DFT results

| Formula | Case | Theory | Remark | Result |
|---|---|---|---|---|
| dried a-SiO$_{2}$ substrate with strained Si exposed at the surface and free OH at 1.4 groups/nm² | reaction [C6H5N]H* + MoO2Cl2 → [C6H5N]MoO2Cl* + HCl at a full inhibitor layer of aniline (bound by aniline → C6H6N* + H*; 1.4 per nm²), less one molecule per cell,, slab cell with a surface area of 1.45 nm² | HSE06-D3(BJ)//r2SCAN+rVV10 | not checked against measurements; its electronic state is in doubt; one patch of a glass that a learned potential made; the slab has a lower form | E$_{a}$ from the adsorbed state 1.27 eV |
| clean Cu(111) single-crystal surface | ordered monolayer of the alcohol C18H38O (R-OH → RO* + ½ H2, R = octadecyl), molecular coverage 5.21 nm⁻², 2 per periodic cell | rev-vdW-DF2 | - | no. of gauche bonds in tails 0 per cell; number of adsorbate–surface bonds averaged over the molecules 3 per molecule; average adsorbate–substrate bond length d(O–Cu) 2.07 Å |
| the aqueous cleavage of the P-O bond of PO(OH)2-OSi(OH)3 (a cluster model of phosphosilicate glass) by acid hydrolysis with H3O⁺ | 3 further explicit waters, etchant at 1 mol/L, associative path | LC-ωPBE-D3(BJ)/SMD//B3LYP-D4 | this method missed its lab check; in ωB97M-V/SMD it lies below a neighboring minimum, so is no barrier from that side; probably too high, as the hydronium must stay beside the bond | ΔG at 25 °C from the separated reactants to the first transition state (P–O bond formation with hydrogen transfer) 105.3 kJ/mol |
| SiHF$_{3}$* ⟶ SiF$_{3}$* + H* at the Si-terminated (011) facet of PtSi (lattice constants b < a < c) | - | RPBE//rev-vdW-DF2 | the reactant is unbound in this method, so this means little | intrinsic activation energy of the surface step, from the adsorbed reactant 0.44 eV |